DFT results

Q: What does DD-r²SCAN give for P on Si's site next to interstitial N in 4H-SiC (space group P63mc) (in its lowest form at each charge) (remark: the pair may not be bound; not checked against measurements)?
A: The (2+/+) level relative to the valence band maximum is 0.16 eV, the pressure dependence of the (+2/+1) level above E$_{V}$, d(E$_{T}$ − E$_{V}$)/dP is 3 meV/GPa and the rate of change with pressure of E$_{C}$ − E$_{T}$ for the (+2/+1) level is 0 meV/GPa.

Q: What does HSE06 ΔSCF on r²SCAN+rVV10 geometries give for a surface Ti atom (bonded to 5 O, and to Cl of the adsorbate; 1.6 Å below the adsorbate-free surface's top heavy atom) beside intact adsorbed MoO2Cl2 on hydroxylated anatase TiO$_{2}$(001) at a terminal OH coverage of 4.7 nm⁻² (θ = 0.78 nm⁻²) (remark: its lab check passed, but had no case like this; the real surface's full reconstruction is left out; less sure for a transition metal in a compound)?
A: The Ti 2p3/2 binding energy shift relative to the substrate peak is -0.12 eV.

Q: What does r²SCAN on r²SCAN+rVV10 geometries give for a surface O atom (bonded to Ge, and to Si of the adsorbate; level with the adsorbate-free surface's top heavy atom) beside the adsorbed product of the step O-H* + Si2Cl6 → O-Si(SiCl3)Cl2* + HCl (SiCl3 = trichlorosilyl) on Ge(100)-(2×1), with one OH and one H on each dimer, and every OH on the same side of the row (coverage 0.78 per nm²) (remark: the product may have lower forms)?
A: The ground-state Bader charge of O is -1.47 e and the atoms-in-molecules (AIM) charge on O with the core vacancy present and its charge counted is -0.87 e.

Q: What does rev-vdW-DF2 give for Nb in place of one Ta atom 1.2 Å below the Si-terminated TaSi2(10-12) surface (remark: this method missed its lab check on pure metals)?
A: The E$_{f}$(Nb_Ta) with respect to solid Nb and Ta is -0.26 eV and the segregation energy relative to the equivalent site 4.2 Å below the surface (negative if this site is favored) is -0.03 eV.

Task: estimate the HISS result for titanium-site vanadium in tetragonal strontium titanate (spin state with total moment 1 μB for defect charge 0 and 2 μB for defect charge -1) (remark: depends on the cell's size; may include a distortion of the host itself; such values missed their lab check).
Answer: vertical emission energy for recombination of a conduction band electron with the defect in charge state 0 0.10 eV, vertical photoionisation energy for electron release from charge state -1 2.58 eV, E$_{em}$^vert (h⁺ capture, initial q = -1) 1.48 eV and vertical photoionization energy for hole emission from charge state 0 3.96 eV

Q: What does r²SCAN with HSE06 band edges give for Au on Ti's site in tetragonal PbTiO3 (space group P4mm) (in the growth that favours it most, with chemical potentials relative to the elements of 0 eV for Au and -8.05 eV for Ti) (remark: not checked against measurements)?
A: The E$_{form}$ at the VBM (q = +1) is 3.02 eV, the E$_{form}$ at the VBM (q = 0) is 3.36 eV, the E$_{form}$ at the VBM (q = -1) is 3.80 eV, the E$_{form}$ at the VBM (q = -3) is 6.16 eV and the formation energy with the Fermi level at midgap is 1.58 eV.

Task: estimate the rev-vdW-DF2 result for CF2 adsorbed on Co(0001), with a full layer of H in fcc hollows (coverage 1.19 per nm², intact) (remark: at best metastable, as a reacted form is lower in r2SCAN+rVV10).
Answer: shortest adsorbate–surface C–Co distance 1.94 angstrom

Task: estimate the HISS result for gallium-site nickel ($\mathrm{Ni_{Ga}}$) in gallium phosphide (spin state with total moment 2 μB for defect charge -1 and 1 μB for defect charge -2) (remark: such values missed their lab check).
Answer: vertical emission energy for recombination of a conduction band electron with the defect in charge state -1 0.53 eV, vertical photoionisation energy for electron release from charge state -2 0.86 eV, E$_{em}$^vert (h⁺ capture, initial q = -2) 1.68 eV and vertical photoionization energy for hole emission from charge state -1 2.02 eV

Task: estimate the r²SCAN result for vacancy-mediated potassium diffusion in iridium monosilicide (space group Pnma, no. 62) (Si sublattice, paired with V_Si, lattice parameters b < a < c) (remark: this method missed its lab check; the whole cell distorts, so it may depend on the cell's size; may not be converged with the cell's size; an upper bound).
Answer: activation energy of diffusion at a fixed vacancy concentration 0.24 eV

Q: What does r²SCAN+rVV10 give for an O atom (bonded to H and C) of intact adsorbed hexafluoroacetylacetone (enol) on bare GaAs(110) surface (θ = 0.74 nm⁻²)?
A: The bonded O–H distance is 0.97 angstrom, the bonded O–C distance is 1.42 angstrom and the Δz above the uppermost heavy atom of the adsorbate-free surface is 1.1 angstrom.

Q: What does RPBE ΔSCF on r²SCAN+rVV10 geometries give for a C atom (in CO; bonded to O, and to Ti of the surface) of the adsorbed product of the step CoCp(CO)2 → Co(C5H5)(CO)* + CO* on bare TiN(100) (coverage 0.86 per nm²) (remark: not checked against measurements; the product may have lower forms)?
A: The C 1s CLS (ref. C bonded to O and Co in gaseous Co(C5H5)(CO)2, work function of the adsorbate-free surface added) is -4.21 eV.

Q: What does DD-r²SCAN give for aluminum-site platinum ($\mathrm{Pt_{Al}}$) in sapphire (alumina) (spin state with total moment 1 μB for defect charge -4 and 0 μB for defect charge -5) (remark: it has rearranged away from the named sites; one charge is never the lowest (negative U); the same atoms are lower as another defect; an unsure charge correction)?
A: The mass-weighted atomic displacement between the relaxed -4 and -5 charge states is 8.09 amu^½ Å and the largest atomic displacement between the -4 and -5 charge states is 0.98 angstrom.

Q: What does ωB97X-V give for the product complex of the gas-phase ligand exchange WH2(O)F2 + AlH3 → WH3(O)F + AlH2F (singlet)?
A: The r_W–Al (extra reactant–reactant bond) is 2.94 angstrom, the Mayer bond order of the additional W–Al bond between the two reactants is 0.20, the r_W–H (extra reactant–reactant bond) is 1.87 angstrom, the Mayer bond order of the additional W–H bond between the two reactants is 0.50, the r_F–Al (extra reactant–reactant bond) is 1.78 angstrom and the Mayer bond order of the additional F–Al bond between the two reactants is 0.68.

Q: What does r²SCAN on HSE06 geometries give for oxygen-site sulfur neighboring a native oxygen interstitial ($\mathrm{S_{O}}$–$\mathrm{O_{i}}$) in α-quartz silica (charge +1, spin 1/2, about C1 symmetry, nucleus: S with 1 O at 1.57 Å and 1 Si at 2.17 Å, part of the defect and with the most spin) (remark: the sign means little, as η is near 1)?
A: The ³³S nuclear quadrupole coupling constant is 37.2 MHz.

Task: estimate the DD-r²SCAN result for zirconium-site silver ($\mathrm{Ag_{Zr}}$) in monoclinic zirconia (net magnetization 1 μB (q = +2), 0 μB (q = +1), metastable geometry for q = +1) (remark: the same atoms are lower as another defect; the host also self-traps holes; such values missed their lab check).
Answer: vertical photoionization energy for hole emission from charge state +2 1.97 eV

Task: estimate the r²SCAN result for a Zn atom (bonded to 4 O at 1.93 to 2.03 Å) (the higher in coupling of 2 such) in Ga-Zn-O in the amorphous phase (Ga:Zn at. ratio 1:1) (quenched structure 4, no defects) (remark: such values missed their lab check; a learned potential made the glass).
Answer: ⁶⁷Zn quadrupolar coupling constant C_Q 16.4 MHz and asymmetry parameter of the nuclear quadrupole interaction 0.63

Task: estimate the r²SCAN ΔSCF on r²SCAN+rVV10 geometries result for a Si atom (in a molecule with no bond to the surface; bonded to N and 3 C; one of 2 alike) of intact adsorbed SiMe3(NHSiMe3) on OH/H-terminated Si(100)-(2×1) (one of each per dimer, all OH on the same side of the dimer row) (θ = 0.85 nm⁻²) (remark: its lab check passed, but had no case like this; the surface is metastable, as it has a lower form).
Answer: Si 2p3/2 core ionization energy (relative to the vacuum level of the surface with no adsorbate, calibrated using one experimental peak) 105.09 eV, Si 2p3/2 binding energy shift relative to the substrate peak 1.51 eV, Si 2p3/2 BE shift from the substrate line (initial-state part only) -0.39 eV and final-state contribution to the Si 2p3/2 core-level shift relative to the substrate peak 1.90 eV

Q: What does one-shot HSE06 on r²SCAN+rVV10 orbitals and geometries give for a free-standing Hf$_{0.5}$Zr$_{0.5}$O$_{2}$ slab (parent phase: polar orthorhombic Pca21, orientation: (010), cation layers: 6) (polar axis c, Hf and Zr in alternate planes, 2×1 cell, bare, doped with 1 La for Hf and 1 interstitial H per 53 Å² cell, dopants in the outermost cation layer) (remark: not checked against measurements; the k-mesh can miss a band edge)?
A: The ionization energy of the surface near the dopants is 7.09 eV, the IE (face away from the dopants) is 8.85 eV, the E$_{EA}$ at the dopant-side face is 1.86 eV, the surface electron affinity on the side of the slab furthest from the dopant atoms is 3.62 eV and the calculated energy gap (counting any surface states) is 5.23 eV.

Q: What does LAK ΔSCF on r²SCAN geometries give for an O atom (of a hydroxyl; neighbours Zn at 1.98 Å (which has 4 O), Ga at 2.03 Å (5 O); H at 0.968 Å; 0.97 Å from the defect) at interstitial H (charge +1; as a hydroxyl; nearest metals Zn at 2.3 Å, Ga at 2.4 Å, Zn at 2.8 Å, Ga at 3.0 Å and Ga at 3.1 Å) in Ga-Zn-O in the amorphous phase (Ga:Zn at. ratio 2:1) (remark: a learned potential made the glass; without the cell's charged background, about 0.2 eV higher per unit of positive charge)?
A: The O 1s core-level binding energy shift relative to the O average in the defect-free film is 0.82 eV.

Task: estimate the ωB97M-V/C-PCM//B3LYP-D4 with no outer waters result for the formation of [Co(C$_{2}$H$_{8}$N$_{2}$)$_{3}$]²⁺ from [Co(C$_{2}$H$_{8}$N$_{2}$)$_{2}$(H$_{2}$O)$_{2}$]²⁺ and C$_{2}$H$_{8}$N$_{2}$ with release of 2 H$_{2}$O in aqueous solution (ligand, in any protonation state: ethylenediamine) (remark: the same calculation in ωB97M-V/SMD missed its lab check).
Answer: decadic logarithm of the complexation constant at 25 °C 10.5

Q: What does LAK on r²SCAN geometries give for an O atom (bonded to 3 In and 1 Zn; 3.34 Å from the defect) at interstitial H (charge +1; as a hydroxyl; nearest metals Zn at 2.5 Å, In at 2.5 Å, Ga at 2.7 Å, In at 2.7 Å and In at 2.9 Å) in amorphous In-Ga-Zn oxide (In:Ga:Zn = 2:1:1) (remark: such values missed their lab check; a learned potential made the glass; includes a lasting rearrangement of the glass)?
A: The C_Q(¹⁷O) is 3.08 MHz.

Q: What does r²SCAN ΔSCF on r²SCAN+rVV10 geometries give for an In atom (bonded to 3 Cl, and to Ir of the surface) of intact adsorbed InCl3 on adsorbate-free Ir(111) (θ = 0.98 nm⁻²) (remark: not checked against measurements; at best metastable, as a reacted form is lower)?
A: The XPS chemical shift of In 3d5/2 vs. In bonded to 3 Cl in InCl$_{3}$(g) (adsorbate-free surface work function added) is -3.65 eV, the indium 3d5/2 chemical shift (initial-state part, relative to indium bonded to 3 Cl in InCl$_{3}$ vapour, after adding the work function of the surface without adsorbates) is -0.90 eV and the final-state (FS) term of the In 3d5/2 CLS (ref. In bound to 3 Cl in InCl$_{3}$ gas, adsorbate-free surface WF added) is -2.75 eV.

Task: estimate the r²SCAN+rVV10 result for a single Cu adatom on the Al(111) surface alloy with 25 at.% Ir in the outermost layer (remark: this method missed its lab check on metal adatoms; a lower site may have been missed; the adatom is metastable, as it's lower once it enters or rearranges the surface; the adatom is partly embedded, or the surface buckles under it; probably depends on the cell's size; the added element's arrangement is assumed).
Answer: E$_{ad}$, free-atom reference (negative for exothermic adsorption) -4.526 eV

Q: What does PBEsol on r²SCAN geometries give for Si substituting for Nb in amorphous NbN (site average) (remark: not checked against measurements; a learned potential made the glass; only 2 sites gave a value; sites were chosen for an easy hop of the host's atom)?
A: The vacancy binding energy, E$_{b}$, with a neighbouring Nb vacancy (positive if attractive) is 0.11 eV and the E$_{a}$(vacancy hop) − E$_{a}$(Nb self-hop), from barrier difference minus vacancy binding is -0.31 eV.